r2SCAN+U run on Mg1 O4 V2 (#2) finished: average Bader volume per Mg atom = 4.6 Å3, average Bader volume per V atom = 8.0 Å3, average Bader volume per O atom = 13.3 Å3
r²SCAN run on Cr2 Mo6 V3 (#12) finished: elastic stiffness C44 = 120 GPa, elastic stiffness C55 = 123 GPa, elastic stiffness C66 = 107 GPa, elastic stiffness C15 = 25.5 GPa, elastic stiffness C25 = -27.9 GPa, elastic stiffness C35 = 6.2 GPa
r2SCAN+rVV10 run on Au1 Ba5 P1 (#11) finished: formation enthalpy = -0.65 eV per atom
r²SCAN run on Cu1 Li1 O9 P3 (#2) finished: magnetic moment = 0.07 Bohr magnetons per atom
r²SCAN run on Au2ZnIn2 (Pmmn) finished: R at λ = 450 nm = 69 %, R at λ = 550 nm = 68 %, R at λ = 633 nm = 73 %, R at λ = 650 nm = 73 %
r2SCAN+rVV10 run on Ag2 Cd1 Ge1 Se3 Te1 (#8) finished: energy offset between the first and second valence bands = 0.16 eV
r2SCAN+rVV10 shifted to the HSE06 gap run on ordered WSe₀.₅S₁.₅ (#187) finished: theoretical absorption onset relative to the band gap = 0.65 eV, absorption threshold for vertical transitions at α = 10 μm⁻¹ = 2.25 eV, linear absorption coefficient (direct transitions, 589 nm) = 2.4 per μm, photovoltaic efficiency limit of a 0.5 μm film from direct optical transitions = 14.2 %
r²SCAN run on La1 Mg1 Y14 (#38) finished: electric field gradient Vzz at La = -5.56 ×10²¹ V/m², La-site field-gradient asymmetry parameter = 0.50, magnitude of e²qQ/h at the La site = 27.7 MHz, highest-frequency La NQR line = 5.78 MHz, electric field gradient Vzz at Mg = -0.41 ×10²¹ V/m², Mg-site field-gradient asymmetry parameter = 0.50
r²SCAN run on PrZnSbO (P4/nmm) finished: occupation n_5p per Sb atom = 4.4, centroid of the occupied Sb 5p PDOS (E_VBM = 0) = -2.73 eV, occupation n_2p per O atom = 4.8, centroid of the occupied O 2p PDOS (E_VBM = 0) = -4.38 eV
r²SCAN run on Au3 Ca4 Cu1 (#25) finished: average volume per atom = 24.9 Å3/atom
r2SCAN with spin–orbit coupling run on Cl1 Cu2 Hg1 I3 (#8) finished: spin-orbit split-off energy = 0.25 eV, SOC-induced valence-band spin splitting = 9 meV, coefficient α of the SOC-induced valence-band spin splitting = 0.13 eV Å, magnitude of the conduction-band spin splitting = 0.00 meV, conduction-band spin-splitting coefficient α = 0.29 eV Å
r2SCAN+U run on Br6 K1 Tl1 U1 (#163) finished: hole effective mass mh* in the (001) plane = 4.8 m_e